Relaxed structures from a DFT study of the ligand transfer F* + SiCl3(CH3) → Cl* + SiFCl2(CH3), which hands Cl to a top Al atom (originally bonded to 5 F) on α-AlF3(01-12) at its fivefold site

They can include metastable forms and reference structures, such as a clean host or a free molecule. Learned potentials proposed many of the starting structures, and made any amorphous part.

A slab (Al48CCl3F144H3Si), relaxed in r2SCAN+rVV10 with the first 56 atoms held:
200
Lattice="13.872 0 0 0.5614 13.8607 0 0 0 27.5" pbc="T T F"
F 6.68 0.451 6
F 13.616 0.451 6.001
F 3.353 3.916 6
F 10.285 3.914 6.001
F 6.958 7.379 6.001
F 13.898 7.383 6
F 3.633 10.847 6
F 10.57 10.849 6
F 1.965 0.369 7.363
F 8.901 0.369 7.363
F 3.991 1.794 7.396
F 10.927 1.794 7.397
F 5.574 3.834 7.363
F 12.509 3.834 7.362
F 0.663 5.26 7.395
F 7.6 5.259 7.396
F 2.246 7.3 7.363
F 9.181 7.299 7.362
F 4.272 8.725 7.396
F 11.207 8.725 7.395
F 5.854 10.765 7.363
F 12.791 10.765 7.363
F 0.944 12.19 7.396
F 7.88 12.19 7.396
Al 0.153 0.141 7.579
Al 7.089 0.141 7.579
Al 3.762 3.606 7.579
Al 10.697 3.606 7.58
Al 0.434 7.072 7.579
Al 7.37 7.071 7.579
Al 4.042 10.536 7.579
Al 10.978 10.537 7.579
Al 3.605 0.18 7.966
Al 10.541 0.18 7.967
Al 0.277 3.646 7.966
Al 7.214 3.645 7.967
Al 3.886 7.111 7.966
Al 10.822 7.111 7.965
Al 0.559 10.576 7.966
Al 7.494 10.576 7.966
F 6.93 1.913 8.076
F 13.866 1.913 8.076
F 2.002 3.298 8.083
F 8.938 3.297 8.086
F 3.603 5.378 8.076
F 10.539 5.378 8.075
F 5.611 6.763 8.085
F 12.546 6.763 8.082
F 7.211 8.843 8.075
F 14.147 8.843 8.077
F 2.283 10.227 8.084
F 9.219 10.228 8.083
F 3.883 12.308 8.076
F 10.819 12.308 8.077
F 5.891 13.693 8.084
F 12.827 13.693 8.084
F 4.144 3.337 9.418
F 0.815 6.804 9.421
F 7.747 6.805 9.424
F 4.421 10.27 9.424
F 11.358 10.267 9.418
F 1.094 13.732 9.424
F 8.029 13.732 9.42
F 11.06 3.356 9.457
F 3.291 0.603 9.615
F 10.229 0.601 9.616
F 6.917 4.074 9.617
F 13.836 4.07 9.613
F 3.573 7.537 9.615
F 10.508 7.519 9.617
F 7.179 10.999 9.614
F 14.119 11.001 9.615
F 5.457 0.596 10.874
F 12.395 0.593 10.88
F 0.677 2.011 10.875
F 7.606 2.015 10.878
F 2.132 4.062 10.863
F 9.074 4.068 10.935
F 4.277 5.484 10.875
F 11.209 5.473 10.937
F 5.736 7.53 10.878
F 12.674 7.525 10.869
F 0.949 8.947 10.878
F 7.881 8.947 10.881
F 2.411 10.994 10.88
F 9.344 10.993 10.873
F 4.557 12.412 10.883
F 11.494 12.408 10.873
Al 0.274 0.277 11.141
Al 7.211 0.276 11.134
Al 3.882 3.743 11.13
Al 0.552 7.206 11.137
Al 7.488 7.207 11.141
Al 4.162 10.672 11.14
Al 11.098 10.671 11.133
Al 10.824 3.734 11.213
Al 3.744 0.281 11.349
Al 0.42 3.742 11.344
Al 7.632 10.675 11.349
Al 10.681 0.274 11.351
Al 7.356 3.746 11.35
Al 4.023 7.211 11.35
Al 10.96 7.208 11.352
Al 0.697 10.675 11.35
F 3.497 2.044 11.612
F 10.429 2.024 11.629
F 5.599 3.42 11.6
F 12.552 3.403 11.617
F 7.097 5.51 11.618
F 14.043 5.507 11.611
F 2.271 6.888 11.611
F 9.202 6.893 11.616
F 3.775 8.974 11.616
F 10.708 8.975 11.601
F 5.878 10.352 11.612
F 12.815 10.351 11.61
F 7.382 12.437 11.612
F 14.322 12.438 11.617
F 2.553 13.816 11.615
F 9.486 13.808 11.61
F 6.897 0.74 12.868
F 13.841 0.745 12.88
F 3.572 4.211 12.861
F 7.172 7.675 12.877
F 14.119 7.682 12.87
F 3.859 11.137 12.879
F 10.788 11.137 12.866
F 10.566 4.134 12.975
F 4.132 0.009 13.07
F 0.825 3.461 13.057
F 7.734 3.467 13.067
F 4.411 6.939 13.071
F 11.363 6.966 13.062
F 1.091 10.405 13.069
F 8.017 10.397 13.07
F 11.634 13.844 13.069
F 2.121 0.638 14.432
F 9.049 0.625 14.414
F 4.291 2.141 14.408
F 11.189 2.104 14.433
F 5.726 4.114 14.359
F 12.697 4.102 14.428
F 0.953 5.614 14.361
F 7.872 5.617 14.435
F 2.401 7.568 14.43
F 9.328 7.596 14.4
F 4.544 9.074 14.421
F 11.503 9.078 14.381
F 6.009 11.027 14.436
F 12.949 11.034 14.412
F 1.221 12.545 14.413
F 8.158 12.53 14.398
Al 0.375 0.423 14.53
Al 7.31 0.405 14.511
Al 3.992 3.879 14.504
Al 0.656 7.346 14.518
Al 7.593 7.355 14.522
Al 4.265 10.811 14.528
Al 11.206 10.803 14.509
Al 10.95 3.855 14.708
Al 3.888 0.399 14.911
Al 10.816 0.38 14.906
Al 0.578 3.873 14.886
Al 7.472 3.863 14.879
Al 4.163 7.324 14.916
Al 11.1 7.341 14.89
Al 0.837 10.796 14.91
Al 7.78 10.79 14.912
F 5.687 0.074 15.092
F 12.622 0.091 15.113
F 0.252 2.069 15.14
F 7.169 2.05 15.116
F 2.374 3.535 15.061
F 9.241 3.556 15.11
F 3.863 5.519 15.127
F 10.753 5.58 15.075
F 5.964 7.026 15.097
F 12.906 7.016 15.096
F 0.529 8.994 15.125
F 7.458 8.996 15.143
F 2.637 10.491 15.1
F 9.579 10.472 15.083
F 11.072 12.441 15.116
F 4.137 12.459 15.131
F 10.484 0.71 16.509
F 3.617 0.823 16.495
F 7.107 4.231 16.467
F 0.402 4.33 16.477
F 3.881 7.732 16.502
F 10.821 7.8 16.466
F 0.548 11.218 16.492
F 7.514 11.224 16.495
Cl 11.548 3.538 17.08
H 8.193 2.564 17.625
Cl 9.32 5.674 18.281
H 9.332 1.508 18.507
C 8.819 2.469 18.51
Si 10.05 3.815 18.566
H 8.182 2.548 19.393
Cl 11.15 3.767 20.266

A slab (Al48CCl3F144H3Si), relaxed in r2SCAN+rVV10 with the first 56 atoms held:
200
Lattice="13.872 0 0 0.5614 13.8607 0 0 0 27.5" pbc="T T F"
F 6.68 0.451 6
F 13.616 0.451 6.001
F 3.353 3.916 6
F 10.285 3.914 6.001
F 6.958 7.379 6.001
F 13.898 7.383 6
F 3.633 10.847 6
F 10.57 10.849 6
F 1.965 0.369 7.363
F 8.901 0.369 7.363
F 3.991 1.794 7.396
F 10.927 1.794 7.397
F 5.574 3.834 7.363
F 12.509 3.834 7.362
F 0.663 5.26 7.395
F 7.6 5.259 7.396
F 2.246 7.3 7.363
F 9.181 7.299 7.362
F 4.272 8.725 7.396
F 11.207 8.725 7.395
F 5.854 10.765 7.363
F 12.791 10.765 7.363
F 0.944 12.19 7.396
F 7.88 12.19 7.396
Al 0.153 0.141 7.579
Al 7.089 0.141 7.579
Al 3.762 3.606 7.579
Al 10.697 3.606 7.58
Al 0.434 7.072 7.579
Al 7.37 7.071 7.579
Al 4.042 10.536 7.579
Al 10.978 10.537 7.579
Al 3.605 0.18 7.966
Al 10.541 0.18 7.967
Al 0.277 3.646 7.966
Al 7.214 3.645 7.967
Al 3.886 7.111 7.966
Al 10.822 7.111 7.965
Al 0.559 10.576 7.966
Al 7.494 10.576 7.966
F 6.93 1.913 8.076
F 13.866 1.913 8.076
F 2.002 3.298 8.083
F 8.938 3.297 8.086
F 3.603 5.378 8.076
F 10.539 5.378 8.075
F 5.611 6.763 8.085
F 12.546 6.763 8.082
F 7.211 8.843 8.075
F 14.147 8.843 8.077
F 2.283 10.227 8.084
F 9.219 10.228 8.083
F 3.883 12.308 8.076
F 10.819 12.308 8.077
F 5.891 13.693 8.084
F 12.827 13.693 8.084
F 4.143 3.338 9.418
F 0.816 6.803 9.419
F 7.747 6.806 9.424
F 4.42 10.269 9.424
F 11.359 10.265 9.417
F 1.094 13.733 9.424
F 8.029 13.734 9.422
F 11.059 3.356 9.457
F 3.291 0.603 9.615
F 10.229 0.604 9.615
F 6.92 4.072 9.618
F 13.839 4.069 9.614
F 3.572 7.537 9.615
F 10.505 7.522 9.615
F 7.178 10.999 9.614
F 14.119 11.002 9.615
F 5.457 0.596 10.876
F 12.396 0.594 10.878
F 0.679 2.012 10.878
F 7.606 2.016 10.882
F 2.132 4.064 10.867
F 9.075 4.068 10.944
F 4.276 5.483 10.878
F 11.21 5.474 10.928
F 5.736 7.532 10.876
F 12.673 7.524 10.866
F 0.949 8.947 10.876
F 7.882 8.947 10.881
F 2.411 10.993 10.88
F 9.345 10.991 10.869
F 4.557 12.41 10.883
F 11.495 12.408 10.868
Al 0.274 0.277 11.141
Al 7.211 0.277 11.139
Al 3.882 3.742 11.133
Al 0.552 7.206 11.132
Al 7.487 7.207 11.141
Al 4.163 10.671 11.14
Al 11.098 10.671 11.129
Al 10.825 3.735 11.214
Al 3.744 0.28 11.35
Al 10.681 0.275 11.349
Al 0.421 3.742 11.348
Al 4.025 7.211 11.349
Al 10.958 7.207 11.346
Al 7.633 10.675 11.349
Al 7.354 3.746 11.357
Al 0.697 10.676 11.35
F 3.494 2.043 11.612
F 10.431 2.027 11.632
F 5.597 3.42 11.6
F 12.554 3.404 11.617
F 7.095 5.512 11.616
F 14.044 5.508 11.612
F 2.27 6.889 11.611
F 9.203 6.893 11.616
F 3.774 8.974 11.616
F 10.711 8.973 11.601
F 5.879 10.351 11.612
F 12.816 10.35 11.609
F 7.383 12.437 11.613
F 14.321 12.438 11.617
F 2.552 13.814 11.613
F 9.488 13.808 11.608
F 6.895 0.737 12.873
F 13.84 0.744 12.881
F 3.572 4.206 12.866
F 7.176 7.679 12.877
F 14.113 7.683 12.863
F 3.859 11.133 12.879
F 10.787 11.137 12.86
F 10.582 4.152 12.976
F 4.13 0.007 13.069
F 0.827 3.464 13.063
F 7.717 3.466 13.071
F 4.421 6.94 13.068
F 11.355 6.951 13.06
F 1.09 10.407 13.07
F 8.021 10.402 13.069
F 11.64 13.842 13.063
F 2.117 0.636 14.422
F 9.05 0.631 14.392
F 4.278 2.137 14.411
F 11.199 2.105 14.429
F 5.722 4.104 14.39
F 12.702 4.11 14.43
F 0.961 5.615 14.373
F 7.864 5.62 14.414
F 2.407 7.575 14.398
F 9.331 7.584 14.425
F 4.547 9.072 14.429
F 11.498 9.073 14.358
F 6.01 11.026 14.431
F 12.948 11.024 14.416
F 1.217 12.543 14.425
F 8.158 12.535 14.411
Al 0.372 0.423 14.532
Al 7.31 0.414 14.521
Al 3.989 3.875 14.511
Al 0.667 7.347 14.503
Al 7.587 7.351 14.524
Al 4.267 10.81 14.528
Al 11.204 10.801 14.502
Al 10.956 3.855 14.708
Al 3.884 0.395 14.909
Al 10.81 0.376 14.896
Al 0.575 3.873 14.896
Al 7.478 3.863 14.901
Al 4.162 7.322 14.91
Al 11.104 7.343 14.871
Al 0.838 10.794 14.912
Al 7.78 10.792 14.913
F 5.683 0.08 15.093
F 12.62 0.092 15.109
F 0.254 2.071 15.149
F 7.172 2.055 15.131
F 2.369 3.54 15.08
F 9.246 3.564 15.074
F 3.854 5.521 15.119
F 10.782 5.579 15.119
F 5.959 7.029 15.106
F 12.915 7.018 15.083
F 0.536 8.988 15.124
F 7.46 8.994 15.137
F 2.638 10.49 15.1
F 9.581 10.465 15.084
F 11.069 12.436 15.1
F 4.137 12.456 15.128
F 10.476 0.692 16.494
F 3.593 0.805 16.494
F 0.387 4.344 16.488
F 7.143 4.282 16.478
F 3.847 7.717 16.495
F 10.875 7.813 16.459
F 0.542 11.194 16.499
F 7.508 11.213 16.497
Cl 11.42 3.347 17.084
H 12.414 6.7 17.674
Cl 9.325 5.599 18.317
H 13.488 5.507 18.459
C 12.539 6.037 18.529
Si 11.171 4.831 18.586
H 12.513 6.638 19.44
Cl 11.209 3.714 20.276

A slab (Al48CCl3F144H3Si), relaxed in r2SCAN+rVV10 with the first 56 atoms held:
200
Lattice="13.872 0 0 0.5614 13.8607 0 0 0 27.5" pbc="T T F"
F 6.68 0.451 6
F 13.616 0.451 6.001
F 3.353 3.916 6
F 10.285 3.914 6.001
F 6.958 7.379 6.001
F 13.898 7.383 6
F 3.633 10.847 6
F 10.57 10.849 6
F 1.965 0.369 7.363
F 8.901 0.369 7.363
F 3.991 1.794 7.396
F 10.927 1.794 7.397
F 5.574 3.834 7.363
F 12.509 3.834 7.362
F 0.663 5.26 7.395
F 7.6 5.259 7.396
F 2.246 7.3 7.363
F 9.181 7.299 7.362
F 4.272 8.725 7.396
F 11.207 8.725 7.395
F 5.854 10.765 7.363
F 12.791 10.765 7.363
F 0.944 12.19 7.396
F 7.88 12.19 7.396
Al 0.153 0.141 7.579
Al 7.089 0.141 7.579
Al 3.762 3.606 7.579
Al 10.697 3.606 7.58
Al 0.434 7.072 7.579
Al 7.37 7.071 7.579
Al 4.042 10.536 7.579
Al 10.978 10.537 7.579
Al 3.605 0.18 7.966
Al 10.541 0.18 7.967
Al 0.277 3.646 7.966
Al 7.214 3.645 7.967
Al 3.886 7.111 7.966
Al 10.822 7.111 7.965
Al 0.559 10.576 7.966
Al 7.494 10.576 7.966
F 6.93 1.913 8.076
F 13.866 1.913 8.076
F 2.002 3.298 8.083
F 8.938 3.297 8.086
F 3.603 5.378 8.076
F 10.539 5.378 8.075
F 5.611 6.763 8.085
F 12.546 6.763 8.082
F 7.211 8.843 8.075
F 14.147 8.843 8.077
F 2.283 10.227 8.084
F 9.219 10.228 8.083
F 3.883 12.308 8.076
F 10.819 12.308 8.077
F 5.891 13.693 8.084
F 12.827 13.693 8.084
F 4.142 3.338 9.42
F 0.814 6.804 9.421
F 7.748 6.804 9.421
F 4.421 10.27 9.424
F 11.359 10.264 9.417
F 1.095 13.732 9.423
F 8.028 13.734 9.422
F 11.058 3.356 9.457
F 3.292 0.604 9.615
F 10.229 0.604 9.615
F 6.92 4.072 9.619
F 13.841 4.068 9.615
F 3.57 7.537 9.614
F 10.507 7.523 9.615
F 7.178 11 9.614
F 14.119 10.999 9.616
F 5.457 0.597 10.876
F 12.396 0.593 10.876
F 0.679 2.011 10.879
F 7.606 2.016 10.884
F 2.134 4.065 10.872
F 9.074 4.067 10.947
F 4.276 5.484 10.876
F 11.209 5.473 10.927
F 5.734 7.53 10.87
F 12.673 7.524 10.87
F 0.948 8.945 10.881
F 7.882 8.947 10.878
F 2.411 10.993 10.88
F 9.344 10.991 10.87
F 4.558 12.412 10.881
F 11.494 12.407 10.869
Al 0.275 0.276 11.14
Al 7.211 0.277 11.139
Al 3.882 3.743 11.134
Al 0.552 7.204 11.137
Al 7.486 7.207 11.135
Al 4.163 10.673 11.14
Al 11.098 10.67 11.13
Al 10.826 3.734 11.213
Al 3.744 0.281 11.349
Al 10.682 0.274 11.348
Al 0.422 3.741 11.349
Al 4.023 7.211 11.348
Al 10.958 7.206 11.346
Al 7.633 10.676 11.349
Al 7.354 3.746 11.357
Al 0.697 10.674 11.351
F 3.495 2.044 11.613
F 10.431 2.026 11.632
F 5.597 3.421 11.601
F 12.554 3.402 11.616
F 7.095 5.512 11.615
F 14.042 5.506 11.613
F 2.27 6.888 11.612
F 9.201 6.893 11.613
F 3.775 8.975 11.615
F 10.71 8.972 11.602
F 12.815 10.35 11.61
F 5.879 10.351 11.613
F 7.383 12.437 11.613
F 14.321 12.437 11.616
F 2.553 13.814 11.613
F 9.488 13.808 11.608
F 6.895 0.736 12.874
F 13.839 0.74 12.879
F 3.583 4.212 12.87
F 7.166 7.679 12.868
F 14.118 7.675 12.873
F 3.861 11.14 12.878
F 10.787 11.136 12.86
F 10.583 4.149 12.975
F 4.131 0.006 13.069
F 0.827 3.467 13.064
F 7.707 3.47 13.075
F 4.411 6.938 13.068
F 11.363 6.949 13.058
F 1.09 10.403 13.07
F 8.018 10.402 13.07
F 11.641 13.843 13.062
F 2.117 0.633 14.426
F 9.051 0.633 14.386
F 4.282 2.142 14.4
F 11.206 2.104 14.435
F 5.725 4.109 14.429
F 12.7 4.115 14.427
F 0.952 5.613 14.393
F 7.868 5.617 14.43
F 2.401 7.57 14.43
F 9.328 7.584 14.381
F 4.547 9.075 14.406
F 11.502 9.074 14.362
F 6.013 11.027 14.441
F 12.95 11.027 14.418
F 1.22 12.538 14.417
F 8.16 12.533 14.416
Al 0.372 0.416 14.529
Al 7.313 0.411 14.521
Al 3.987 3.88 14.517
Al 0.657 7.344 14.52
Al 7.588 7.351 14.509
Al 4.268 10.813 14.527
Al 11.206 10.801 14.503
Al 10.96 3.856 14.707
Al 3.886 0.4 14.909
Al 10.812 0.375 14.896
Al 0.572 3.864 14.9
Al 7.485 3.857 14.905
Al 4.164 7.329 14.911
Al 11.1 7.344 14.867
Al 0.839 10.792 14.912
Al 7.783 10.789 14.915
F 5.685 0.08 15.092
F 12.62 0.081 15.109
F 0.247 2.062 15.135
F 7.173 2.052 15.135
F 2.369 3.537 15.075
F 9.25 3.555 15.065
F 3.851 5.528 15.128
F 10.766 5.58 15.112
F 5.963 7.024 15.09
F 12.9 7.025 15.097
F 0.53 8.99 15.128
F 7.464 8.989 15.137
F 2.64 10.487 15.098
F 9.582 10.462 15.081
F 11.066 12.436 15.099
F 4.138 12.459 15.132
F 10.795 7.814 16.443
F 10.466 0.688 16.493
F 3.604 0.829 16.49
F 0.379 4.297 16.495
F 7.19 4.263 16.499
F 3.899 7.754 16.496
F 0.552 11.199 16.498
F 7.519 11.201 16.504
Cl 11.404 3.377 17.088
H 9.54 6.371 17.541
H 8.686 4.909 18.125
C 9.461 5.643 18.348
Si 11.085 4.847 18.596
Cl 12.644 6.122 18.562
H 9.199 6.179 19.263
Cl 11.159 3.718 20.276

A slab (Al48CCl3F144H3Si), relaxed in r2SCAN+rVV10 with the first 56 atoms held:
200
Lattice="13.872 0 0 0.5614 13.8607 0 0 0 27.5" pbc="T T F"
F 6.68 0.451 6
F 13.616 0.451 6.001
F 3.353 3.916 6
F 10.285 3.914 6.001
F 6.958 7.379 6.001
F 13.898 7.383 6
F 3.633 10.847 6
F 10.57 10.849 6
F 1.965 0.369 7.363
F 8.901 0.369 7.363
F 3.991 1.794 7.396
F 10.927 1.794 7.397
F 5.574 3.834 7.363
F 12.509 3.834 7.362
F 0.663 5.26 7.395
F 7.6 5.259 7.396
F 2.246 7.3 7.363
F 9.181 7.299 7.362
F 4.272 8.725 7.396
F 11.207 8.725 7.395
F 5.854 10.765 7.363
F 12.791 10.765 7.363
F 0.944 12.19 7.396
F 7.88 12.19 7.396
Al 0.153 0.141 7.579
Al 7.089 0.141 7.579
Al 3.762 3.606 7.579
Al 10.697 3.606 7.58
Al 0.434 7.072 7.579
Al 7.37 7.071 7.579
Al 4.042 10.536 7.579
Al 10.978 10.537 7.579
Al 3.605 0.18 7.966
Al 10.541 0.18 7.967
Al 0.277 3.646 7.966
Al 7.214 3.645 7.967
Al 3.886 7.111 7.966
Al 10.822 7.111 7.965
Al 0.559 10.576 7.966
Al 7.494 10.576 7.966
F 6.93 1.913 8.076
F 13.866 1.913 8.076
F 2.002 3.298 8.083
F 8.938 3.297 8.086
F 3.603 5.378 8.076
F 10.539 5.378 8.075
F 5.611 6.763 8.085
F 12.546 6.763 8.082
F 7.211 8.843 8.075
F 14.147 8.843 8.077
F 2.283 10.227 8.084
F 9.219 10.228 8.083
F 3.883 12.308 8.076
F 10.819 12.308 8.077
F 5.891 13.693 8.084
F 12.827 13.693 8.084
F 4.142 3.338 9.423
F 11.074 3.342 9.424
F 0.812 6.801 9.419
F 7.748 6.805 9.423
F 4.425 10.264 9.419
F 11.356 10.27 9.423
F 8.032 13.734 9.421
F 1.079 13.749 9.452
F 3.298 0.605 9.615
F 10.244 0.605 9.619
F 6.897 4.071 9.615
F 13.836 4.06 9.616
F 3.574 7.533 9.615
F 10.507 7.535 9.614
F 7.182 11 9.615
F 14.115 10.998 9.613
F 5.463 0.599 10.87
F 12.4 0.6 10.934
F 0.668 2.01 10.921
F 7.603 2.018 10.88
F 2.13 4.061 10.869
F 9.061 4.066 10.873
F 4.275 5.479 10.884
F 11.208 5.483 10.882
F 5.737 7.527 10.88
F 12.672 7.529 10.877
F 0.949 8.941 10.865
F 7.884 8.947 10.881
F 2.414 10.985 10.871
F 9.347 10.994 10.88
F 4.57 12.407 10.874
F 11.495 12.412 10.885
Al 7.211 0.277 11.137
Al 3.878 3.738 11.139
Al 10.814 3.743 11.141
Al 0.552 7.206 11.135
Al 7.489 7.208 11.139
Al 4.165 10.671 11.132
Al 11.101 10.674 11.139
Al 0.281 0.27 11.204
Al 3.751 0.276 11.348
Al 0.415 3.742 11.35
Al 7.35 3.747 11.349
Al 4.023 7.208 11.35
Al 10.959 7.212 11.35
Al 0.699 10.668 11.344
Al 7.634 10.676 11.349
Al 10.682 0.282 11.359
F 3.5 2.039 11.618
F 10.422 2.047 11.615
F 5.597 3.422 11.612
F 12.529 3.427 11.612
F 7.101 5.51 11.615
F 14.036 5.51 11.604
F 2.27 6.886 11.611
F 9.204 6.889 11.612
F 3.778 8.972 11.614
F 10.708 8.975 11.613
F 5.881 10.349 11.612
F 12.816 10.343 11.61
F 7.383 12.439 11.614
F 14.323 12.419 11.624
F 2.573 13.796 11.612
F 9.486 13.817 11.604
F 6.906 0.743 12.875
F 3.569 4.201 12.878
F 10.489 4.21 12.875
F 7.183 7.675 12.877
F 14.123 7.68 12.87
F 3.854 11.139 12.866
F 10.796 11.139 12.877
F 13.896 0.687 12.953
F 4.175 0.007 13.063
F 11.037 0.011 13.078
F 0.826 3.496 13.057
F 7.739 3.475 13.069
F 4.413 6.93 13.07
F 11.343 6.937 13.069
F 1.089 10.359 13.058
F 8.024 10.401 13.069
F 12.656 4.126 14.337
F 9.05 0.636 14.442
F 2.164 0.65 14.362
F 11.195 2.157 14.435
F 5.719 4.108 14.406
F 0.942 5.613 14.37
F 7.872 5.611 14.412
F 2.403 7.563 14.423
F 9.335 7.562 14.429
F 4.56 9.067 14.39
F 11.479 9.075 14.399
F 6.012 11.025 14.417
F 12.947 11.019 14.442
F 1.233 12.491 14.352
F 8.154 12.538 14.404
Al 7.311 0.416 14.524
F 4.269 2.151 14.46
Al 3.976 3.888 14.528
Al 10.916 3.89 14.522
Al 0.658 7.349 14.519
Al 7.593 7.347 14.525
Al 4.271 10.801 14.507
Al 11.201 10.811 14.525
Al 0.425 0.379 14.674
Al 3.883 0.391 14.893
Al 10.823 0.398 14.918
Al 0.533 3.878 14.883
Al 7.484 3.865 14.908
Al 4.168 7.328 14.905
Al 11.103 7.331 14.911
Al 0.851 10.788 14.882
Al 7.777 10.794 14.907
F 5.686 0.089 15.102
F 12.592 0.077 15.064
F 0.226 2.11 15.071
F 7.175 2.065 15.124
F 2.342 3.576 15.104
F 9.284 3.572 15.1
F 3.856 5.532 15.139
F 10.798 5.532 15.14
F 5.966 7.02 15.097
F 12.901 7.032 15.078
F 0.537 8.991 15.135
F 7.465 8.993 15.133
F 2.653 10.464 15.093
F 9.572 10.481 15.095
F 4.138 12.444 15.12
F 11.065 12.449 15.138
F 0.856 0.071 16.478
F 3.601 0.744 16.504
F 10.532 0.804 16.506
F 7.176 4.279 16.489
F 3.89 7.764 16.486
F 10.827 7.767 16.492
F 0.601 11.197 16.485
F 7.488 11.221 16.489
Cl 13.968 4.46 16.907
H 2.327 11.516 18.075
H 3.633 12.746 18.125
Si 1.46 13.77 18.146
C 2.659 12.454 18.519
Cl 13.417 13.408 18.638
Cl 1.445 1.727 18.806
H 2.741 12.328 19.599
